Computed values

Task: estimate the r2SCAN meta-GGA result for an ordered alloy formed by replacing 1 out of every 16 Cu atoms with Rh in Cu (copper) (Fm-3m, No. 225) (neutral Cu<sub>15</sub>Rh cell with Im-3m symmetry, [110] tension, lateral contraction and shears free to relax).
Answer: relative change in volume ΔV/V<sub>0</sub> under 1% tensile strain 0.3 %, relative change in volume ΔV/V<sub>0</sub> under 2.5% tensile strain 0.7 %, relative change in volume ΔV/V<sub>0</sub> under 5% tensile strain 1.3 %, relative change in volume ΔV/V<sub>0</sub> under 6.2% tensile strain 1.4 %, relative change in volume ΔV/V<sub>0</sub> under 7.5% tensile strain 1.5 % and relative change in volume ΔV/V<sub>0</sub> under 8.8% tensile strain 1.6 %

Q: What does a mean-field microkinetic model on optB88-vdW//rev-vdW-DF2 (worse than guessing on published processes) give for the thermal CpCo(CO)2 + HCOOH ALD process for Co on the Co(0001) surface (doses: 10 Pa for 2 s then 100 Pa for 10 s, with 5 s purges) (remark: this model missed its lab check; the model has no sink for the precursor's carbon, so any that stays limits growth; no sign that the precursor is stable)?
A: The atomic layer deposition window, upper temperature (scanned 50–400 °C) is 400 °C.